Relaxed structures from a DFT study of Ti5Si3 (P63/mcm); Mn5Si3-type structure, in tension along [0001]

They can include metastable forms, forms that only their symmetry keeps from distorting, and reference structures, such as a clean host or a free molecule. Many lattices were held, and may come from another functional.

The crystal (Ti5Si3), relaxed in r2SCAN with its tensile strain held at 1% and its other strains free:
{"group": "P6_3/mcm", "cell": {"a": 7.437, "c": 5.162}, "sites": [["Si", "6g", 0, 0.3916, 0.75], ["Ti", "4d", "1/3", "2/3", 0], ["Ti", "6g", 0, 0.2514, 0.25]]}

The crystal (Ti5Si3), relaxed in r2SCAN with its tensile strain held at 2.5% and its other strains free:
{"group": "P6_3/mcm", "cell": {"a": 7.423, "c": 5.238}, "sites": [["Si", "6g", 0, 0.3912, 0.75], ["Ti", "4d", "1/3", "2/3", 0], ["Ti", "6g", 0, 0.2524, 0.25]]}

The crystal (Ti5Si3), relaxed in r2SCAN with its tensile strain held at 5% and its other strains free:
{"group": "P6_3/mcm", "cell": {"a": 7.402, "c": 5.366}, "sites": [["Si", "6g", 0, 0.3907, 0.75], ["Ti", "4d", "1/3", "2/3", 0], ["Ti", "6g", 0, 0.2537, 0.25]]}

The crystal (Ti5Si3), relaxed in r2SCAN with its tensile strain held at 7.5% and its other strains free:
{"group": "P6_3/mcm", "cell": {"a": 7.38, "c": 5.494}, "sites": [["Si", "6g", 0, 0.3905, 0.75], ["Ti", "4d", "1/3", "2/3", 0], ["Ti", "6g", 0, 0.2547, 0.25]]}

The crystal (Ti5Si3), relaxed in r2SCAN with its tensile strain held at 10% and its other strains free:
{"group": "P6_3/mcm", "cell": {"a": 7.36, "c": 5.622}, "sites": [["Si", "6g", 0, 0.3904, 0.75], ["Ti", "4d", "1/3", "2/3", 0], ["Ti", "6g", 0, 0.2555, 0.25]]}

The crystal (Ti5Si3), relaxed in r2SCAN with its tensile strain held at 12.5% and its other strains free:
{"group": "P6_3/mcm", "cell": {"a": 7.339, "c": 5.749}, "sites": [["Si", "6g", 0, 0.3903, 0.75], ["Ti", "4d", "1/3", "2/3", 0], ["Ti", "6g", 0, 0.2561, 0.25]]}

The crystal (Ti5Si3), relaxed in r2SCAN with its tensile strain held at 15% and its other strains free:
{"group": "P6_3/mcm", "cell": {"a": 7.316, "c": 5.877}, "sites": [["Si", "6g", 0, 0.3904, 0.75], ["Ti", "4d", "1/3", "2/3", 0], ["Ti", "6g", 0, 0.2565, 0.25]]}

The crystal (Ti5Si3), relaxed in r2SCAN with its tensile strain held at 17.5% and its other strains free:
{"group": "P6_3/mcm", "cell": {"a": 7.293, "c": 6.005}, "sites": [["Si", "6g", 0, 0.3908, 0.75], ["Ti", "4d", "1/3", "2/3", 0], ["Ti", "6g", 0, 0.2561, 0.25]]}

The crystal (Ti5Si3), relaxed in r2SCAN with its tensile strain held at 20% and its other strains free:
{"group": "P6_3/mcm", "cell": {"a": 7.264, "c": 6.133}, "sites": [["Si", "6g", 0, 0.3922, 0.75], ["Ti", "4d", "1/3", "2/3", 0], ["Ti", "6g", 0, 0.2542, 0.25]]}

The crystal (Ti5Si3), relaxed in r2SCAN with its tensile strain held at 25% and its other strains free:
{"group": "P6_3/mcm", "cell": {"a": 7.195, "c": 6.388}, "sites": [["Si", "6g", 0, 0.3973, 0.75], ["Ti", "4d", "1/3", "2/3", 0], ["Ti", "6g", 0, 0.2474, 0.25]]}

The crystal (Ti5Si3), relaxed in r2SCAN with its tensile strain held at 27.5% and its other strains free:
{"group": "P6_3/mcm", "cell": {"a": 7.148, "c": 6.516}, "sites": [["Si", "6g", 0, 0.4019, 0.75], ["Ti", "4d", "1/3", "2/3", 0], ["Ti", "6g", 0, 0.2408, 0.25]]}

The crystal (Ti5Si3), relaxed in r2SCAN with its tensile strain held at 22.5% and its other strains free:
{"group": "P6_3/mcm", "cell": {"a": 7.23, "c": 6.26}, "sites": [["Si", "6g", 0, 0.3946, 0.75], ["Ti", "4d", "1/3", "2/3", 0], ["Ti", "6g", 0, 0.2509, 0.25]]}

The crystal (Ti5Si3), relaxed in PBEsol with its tensile strain held at 1% and its other strains free:
{"group": "P6_3/mcm", "cell": {"a": 7.396, "c": 5.12}, "sites": [["Si", "6g", 0, 0.3922, 0.75], ["Ti", "4d", "1/3", "2/3", 0], ["Ti", "6g", 0, 0.2504, 0.25]]}

The crystal (Ti5Si3), relaxed in PBEsol with its tensile strain held at 2.5% and its other strains free:
{"group": "P6_3/mcm", "cell": {"a": 7.382, "c": 5.196}, "sites": [["Si", "6g", 0, 0.3919, 0.75], ["Ti", "4d", "1/3", "2/3", 0], ["Ti", "6g", 0, 0.2514, 0.25]]}

The crystal (Ti5Si3), relaxed in PBEsol with its tensile strain held at 5% and its other strains free:
{"group": "P6_3/mcm", "cell": {"a": 7.36, "c": 5.323}, "sites": [["Si", "6g", 0, 0.3916, 0.75], ["Ti", "4d", "1/3", "2/3", 0], ["Ti", "6g", 0, 0.2527, 0.25]]}

The crystal (Ti5Si3), relaxed in PBEsol with its tensile strain held at 7.5% and its other strains free:
{"group": "P6_3/mcm", "cell": {"a": 7.337, "c": 5.449}, "sites": [["Si", "6g", 0, 0.3916, 0.75], ["Ti", "4d", "1/3", "2/3", 0], ["Ti", "6g", 0, 0.2534, 0.25]]}

The crystal (Ti5Si3), relaxed in PBEsol with its tensile strain held at 10% and its other strains free:
{"group": "P6_3/mcm", "cell": {"a": 7.314, "c": 5.576}, "sites": [["Si", "6g", 0, 0.3917, 0.75], ["Ti", "4d", "1/3", "2/3", 0], ["Ti", "6g", 0, 0.2539, 0.25]]}

The crystal (Ti5Si3), relaxed in PBEsol with its tensile strain held at 12.5% and its other strains free:
{"group": "P6_3/mcm", "cell": {"a": 7.291, "c": 5.703}, "sites": [["Si", "6g", 0, 0.3917, 0.75], ["Ti", "4d", "1/3", "2/3", 0], ["Ti", "6g", 0, 0.2545, 0.25]]}

The crystal (Ti5Si3), relaxed in PBEsol with its tensile strain held at 15% and its other strains free:
{"group": "P6_3/mcm", "cell": {"a": 7.268, "c": 5.83}, "sites": [["Si", "6g", 0, 0.3921, 0.75], ["Ti", "4d", "1/3", "2/3", 0], ["Ti", "6g", 0, 0.2543, 0.25]]}

The crystal (Ti5Si3), relaxed in PBEsol with its tensile strain held at 17.5% and its other strains free:
{"group": "P6_3/mcm", "cell": {"a": 7.24, "c": 5.956}, "sites": [["Si", "6g", 0, 0.3933, 0.75], ["Ti", "4d", "1/3", "2/3", 0], ["Ti", "6g", 0, 0.2527, 0.25]]}

The crystal (Ti5Si3), relaxed in PBEsol with its tensile strain held at 20% and its other strains free:
{"group": "P6_3/mcm", "cell": {"a": 7.207, "c": 6.083}, "sites": [["Si", "6g", 0, 0.3951, 0.75], ["Ti", "4d", "1/3", "2/3", 0], ["Ti", "6g", 0, 0.2503, 0.25]]}

The crystal (Ti5Si3), relaxed in PBEsol with its tensile strain held at 25% and its other strains free:
{"group": "P6_3/mcm", "cell": {"a": 7.136, "c": 6.337}, "sites": [["Si", "6g", 0, 0.4005, 0.75], ["Ti", "4d", "1/3", "2/3", 0], ["Ti", "6g", 0, 0.2429, 0.25]]}

The crystal (Ti5Si3), relaxed in PBEsol with its tensile strain held at 27.5% and its other strains free:
{"group": "P6_3/mcm", "cell": {"a": 7.092, "c": 6.463}, "sites": [["Si", "6g", 0, 0.4051, 0.75], ["Ti", "4d", "1/3", "2/3", 0], ["Ti", "6g", 0, 0.2369, 0.25]]}

The crystal (Ti5Si3), relaxed in PBEsol with its tensile strain held at 22.5% and its other strains free:
{"group": "P6_3/mcm", "cell": {"a": 7.173, "c": 6.21}, "sites": [["Si", "6g", 0, 0.3976, 0.75], ["Ti", "4d", "1/3", "2/3", 0], ["Ti", "6g", 0, 0.2468, 0.25]]}

The crystal (Ti5Si3), relaxed in RPBE with its tensile strain held at 1% and its other strains free:
{"group": "P6_3/mcm", "cell": {"a": 7.506, "c": 5.221}, "sites": [["Si", "6g", 0, 0.3916, 0.75], ["Ti", "4d", "1/3", "2/3", 0], ["Ti", "6g", 0, 0.2516, 0.25]]}

The crystal (Ti5Si3), relaxed in RPBE with its tensile strain held at 2.5% and its other strains free:
{"group": "P6_3/mcm", "cell": {"a": 7.492, "c": 5.299}, "sites": [["Si", "6g", 0, 0.3913, 0.75], ["Ti", "4d", "1/3", "2/3", 0], ["Ti", "6g", 0, 0.2525, 0.25]]}

The crystal (Ti5Si3), relaxed in RPBE with its tensile strain held at 5% and its other strains free:
{"group": "P6_3/mcm", "cell": {"a": 7.471, "c": 5.428}, "sites": [["Si", "6g", 0, 0.391, 0.75], ["Ti", "4d", "1/3", "2/3", 0], ["Ti", "6g", 0, 0.2537, 0.25]]}

The crystal (Ti5Si3), relaxed in RPBE with its tensile strain held at 7.5% and its other strains free:
{"group": "P6_3/mcm", "cell": {"a": 7.448, "c": 5.557}, "sites": [["Si", "6g", 0, 0.3909, 0.75], ["Ti", "4d", "1/3", "2/3", 0], ["Ti", "6g", 0, 0.2544, 0.25]]}

The crystal (Ti5Si3), relaxed in RPBE with its tensile strain held at 10% and its other strains free:
{"group": "P6_3/mcm", "cell": {"a": 7.427, "c": 5.687}, "sites": [["Si", "6g", 0, 0.391, 0.75], ["Ti", "4d", "1/3", "2/3", 0], ["Ti", "6g", 0, 0.255, 0.25]]}

The crystal (Ti5Si3), relaxed in RPBE with its tensile strain held at 12.5% and its other strains free:
{"group": "P6_3/mcm", "cell": {"a": 7.404, "c": 5.816}, "sites": [["Si", "6g", 0, 0.391, 0.75], ["Ti", "4d", "1/3", "2/3", 0], ["Ti", "6g", 0, 0.2555, 0.25]]}

The crystal (Ti5Si3), relaxed in RPBE with its tensile strain held at 15% and its other strains free:
{"group": "P6_3/mcm", "cell": {"a": 7.38, "c": 5.945}, "sites": [["Si", "6g", 0, 0.3913, 0.75], ["Ti", "4d", "1/3", "2/3", 0], ["Ti", "6g", 0, 0.2554, 0.25]]}

The crystal (Ti5Si3), relaxed in RPBE with its tensile strain held at 17.5% and its other strains free:
{"group": "P6_3/mcm", "cell": {"a": 7.353, "c": 6.074}, "sites": [["Si", "6g", 0, 0.3925, 0.75], ["Ti", "4d", "1/3", "2/3", 0], ["Ti", "6g", 0, 0.2538, 0.25]]}

The crystal (Ti5Si3), relaxed in RPBE with its tensile strain held at 20% and its other strains free:
{"group": "P6_3/mcm", "cell": {"a": 7.321, "c": 6.204}, "sites": [["Si", "6g", 0, 0.3942, 0.75], ["Ti", "4d", "1/3", "2/3", 0], ["Ti", "6g", 0, 0.2514, 0.25]]}

The crystal (Ti5Si3), relaxed in RPBE with its tensile strain held at 25% and its other strains free:
{"group": "P6_3/mcm", "cell": {"a": 7.256, "c": 6.462}, "sites": [["Si", "6g", 0, 0.3989, 0.75], ["Ti", "4d", "1/3", "2/3", 0], ["Ti", "6g", 0, 0.2452, 0.25]]}

The crystal (Ti5Si3), relaxed in RPBE with its tensile strain held at 27.5% and its other strains free:
{"group": "P6_3/mcm", "cell": {"a": 7.212, "c": 6.591}, "sites": [["Si", "6g", 0, 0.403, 0.75], ["Ti", "4d", "1/3", "2/3", 0], ["Ti", "6g", 0, 0.2398, 0.25]]}

The crystal (Ti5Si3), relaxed in RPBE with its tensile strain held at 22.5% and its other strains free:
{"group": "P6_3/mcm", "cell": {"a": 7.289, "c": 6.333}, "sites": [["Si", "6g", 0, 0.3964, 0.75], ["Ti", "4d", "1/3", "2/3", 0], ["Ti", "6g", 0, 0.2485, 0.25]]}
